Computed values

Cs2 F5 Mo1 O1 (I4mm), (100) surface plane, 6.4 Å film / r2SCAN / largest single-site spin moment (m_max): 0.534 μ_B
Ag1 Co4 Mn1 Se3 Te5 (Cm) / HSE06 / largest single-site spin moment (m_max): 4.266 μ_B
Cl1 Fe1 Mo1 O4 (P4/nmm) / HSE03 (remark: not the ground state) / largest single-site spin moment (m_max): 4.169 μ_B
orthorhombic perovskite KNbO3, Ge replacing Nb (Ge_{Nb}), 1 in 8 / HSE06 / largest single-site spin moment (m_max): 0.176 μ_B